First-principles data

MoSi$_2$ (molybdenum disilicide) [I4/mmm], Mo excess of 0.2 at.%
functional: PBEsol + dilute-defect thermodynamics
remark: the same calculation in r2SCAN missed its lab check on diffusion in compounds; a lower path may exist; may not be converged with the cell's size
effective E$_a$ of diffusion by the Mo vacancy mechanism at 300 °C, basal plane, sum of formation and migration energies: 10.69 eV
E$_a$ = E$_f$ + E$_m$ for diffusion in the ab plane mediated by Si antisite-vacancy pairs at 300 °C, effective value: 16.97 eV
Q$_{2V}$,eff (⟂ c, 300 °C), E$_f$,2V + E$_m$,2V: 9.29 eV
effective activation energy for Mo interstitial-mediated diffusion in the basal plane at 300 °C (formation + migration): 7.05 eV